First-principles data

InGaZnO4 (amorphous, low density, 5.53 g/cm³), O atom (neighbours Ga at 1.91 Å (which has 4 O), Zn at 1.91 Å (4 O), In at 2.05 Å (3 O); 2.42 Å from the defect) at an O vacancy holding one H (charge 0; as H on metal; the missing O was bonded to 3 In and 1 Ga; nearest metals Ga at 1.9 Å, In at 2.3 Å, In at 2.5 Å, In at 2.8 Å and In at 2.9 Å); LAK on r2SCAN geometries (remark: a learned potential made the glass; this form is never the stable one in HSE06); site-projected s spin magnetisation (PAW sphere) 0.004 electrons; on-site p spin magnetisation within the PAW radius 0.071 electrons
amorphous Ga-Zn oxide (Ga:Zn = 1:5), Ga atom (neighbours O at 1.84, 1.86, 1.86 and 1.87 Å; nearest metal Zn at 3.00 Å; 4.69 Å from the defect) at an O vacancy (charge +1; the missing O was bonded to 1 Ga and 2 Zn; nearest metals Zn at 1.5 Å, Zn at 1.8 Å, Ga at 2.9 Å, Zn at 3.0 Å and Zn at 3.5 Å); HSE06 on r2SCAN geometries (remark: a learned potential made the glass; it may ionize in a larger cell; this form is never the stable one in HSE06); site-projected s spin magnetisation (PAW sphere) 0.009 electrons; on-site p spin magnetisation within the PAW radius 0.009 electrons; local d spin magnetization in the PAW sphere 0.001 electrons
amorphous oxide of Ga and Zn in the atomic ratio 1:1, Ga atom (neighbours O at 1.81, 1.86, 1.87 and 1.91 Å; nearest metal Ga at 3.05 Å; 4.68 Å from the defect) at an O vacancy (charge +1; the missing O was bonded to 1 Ga and 3 Zn; nearest metals Ga at 1.8 Å, Zn at 2.1 Å, Zn at 2.7 Å, Ga at 2.8 Å and Zn at 3.1 Å); LAK on r2SCAN geometries (remark: a learned potential made the glass; this form is never the stable one in HSE06); site-projected s spin magnetisation (PAW sphere) 0.002 electrons; on-site p spin magnetisation within the PAW radius 0.003 electrons; local d spin magnetization in the PAW sphere 0.001 electrons
amorphous In-Ga oxide (In:Ga = 1:5), Ga atom (neighbours O at 1.82, 1.89 and 1.91 Å; nearest metal Ga at 2.89 Å; 1.87 Å from the defect) with the most spin in its sphere at an O vacancy (charge +1; the missing O was bonded to 4 Ga; nearest metals Ga at 1.9 Å, Ga at 2.1 Å, Ga at 2.4 Å, Ga at 2.4 Å and Ga at 3.2 Å); r2SCAN meta-GGA (remark: a learned potential made the glass; this form is never the stable one in HSE06); site-projected s spin magnetisation (PAW sphere) 0.127 electrons; on-site p spin magnetisation within the PAW radius 0.112 electrons; local d spin magnetization in the PAW sphere 0.009 electrons
amorphous indium gallium zinc oxide with an atomic ratio of In:Ga:Zn = 1:3:6, Zn atom (neighbours O at 1.87, 1.92 and 1.95 Å; nearest metal Zn at 2.86 Å; 2.2 Å from the defect) at an O vacancy (charge +1; the missing O was bonded to 1 Ga and 3 Zn; nearest metals Zn at 1.7 Å, Zn at 1.9 Å, Zn at 2.2 Å, Zn at 2.9 Å and Ga at 2.9 Å); HSE06 on r2SCAN geometries (remark: a learned potential made the glass; this form is never the stable one in HSE06); site-projected s spin magnetisation (PAW sphere) 0.022 electrons; on-site p spin magnetisation within the PAW radius 0.036 electrons; local d spin magnetization in the PAW sphere 0.013 electrons
amorphous In-Ga-Zn oxide (In:Ga:Zn = 1:1:2), Ga atom (neighbours O at 1.81, 1.85 and 1.85 Å; nearest metal Ga at 3.06 Å; 1.88 Å from the defect) with the most spin in its sphere at an O vacancy (charge +1; the missing O was bonded to 2 Ga and 1 Zn; nearest metals Ga at 1.9 Å, Zn at 2.6 Å, Ga at 2.9 Å, Zn at 3.1 Å and Zn at 3.2 Å); r2SCAN meta-GGA (remark: a learned potential made the glass; this form is never the stable one in HSE06); site-projected s spin magnetisation (PAW sphere) 0.105 electrons; on-site p spin magnetisation within the PAW radius 0.111 electrons; local d spin magnetization in the PAW sphere 0.005 electrons
amorphous Ga2O3 (a-Ga2O3), O atom (neighbours Ga at 1.81 Å (which has 4 O), Ga at 1.87 Å (5 O), Ga at 2.01 Å (5 O); 2.74 Å from the defect) at an O vacancy holding one H (charge 0; as H on metal; the missing O was bonded to 2 Ga; nearest metals Ga at 1.2 Å, Ga at 2.2 Å, Ga at 3.2 Å, Ga at 3.5 Å and Ga at 3.5 Å); r2SCAN meta-GGA (remark: a learned potential made the glass; this form is never the stable one in HSE06); site-projected s spin magnetisation (PAW sphere) 0.004 electrons; on-site p spin magnetisation within the PAW radius 0.028 electrons
amorphous In-Ga-Zn oxide (In:Ga:Zn = 1:3:2), In atom (neighbours O at 2.05, 2.10, 2.11, 2.24 and 2.27 Å; nearest metal Ga at 3.03 Å; 4.26 Å from the defect) at an O vacancy (charge +1; the missing O was bonded to 1 In and 2 Zn; nearest metals In at 2.0 Å, Zn at 2.0 Å, Zn at 2.5 Å, In at 3.4 Å and In at 3.4 Å); HSE06 on r2SCAN geometries (remark: a learned potential made the glass; this form is never the stable one in HSE06); site-projected s spin magnetisation (PAW sphere) 0.002 electrons; on-site p spin magnetisation within the PAW radius 0.000 electrons; local d spin magnetization in the PAW sphere 0.000 electrons
amorphous oxide of In and Zn in the atomic ratio 1:1, O atom (neighbours In at 2.10 Å (which has 5 O), Zn at 2.11 Å (4 O), In at 2.17 Å (6 O), In at 2.25 Å (5 O); 2.44 Å from the defect) at an O vacancy holding two H (charge +1; as two H on metals; the missing O was bonded to 2 In and 1 Zn; nearest metals Zn at 1.8 Å, In at 2.1 Å, In at 2.2 Å, In at 3.2 Å and In at 3.4 Å); LAK on r2SCAN geometries (remark: a learned potential made the glass; the structure isn't a minimum in HSE06; this form is never the stable one in HSE06); site-projected s spin magnetisation (PAW sphere) 0.002 electrons; on-site p spin magnetisation within the PAW radius 0.064 electrons
amorphous In-Ga-Zn oxide (In:Ga:Zn = 1:2:1), H atom (neighbours Ga at 1.59 Å (which has 3 O), In at 1.97 Å (5 O); nearest O at 2.64 and 2.69 Å) at an O vacancy holding one H (charge 0; as H on metal; the missing O was bonded to 1 In and 2 Ga; nearest metals Ga at 1.9 Å, In at 2.1 Å, Ga at 2.6 Å, Zn at 2.7 Å and In at 3.3 Å); r2SCAN meta-GGA (remark: a learned potential made the glass; this form is never the stable one in HSE06); site-projected s spin magnetisation (PAW sphere) 0.002 electrons